PdNa2C2 in P-3m1 by optB88-vdW -> CBM effective mass 0.22 m₀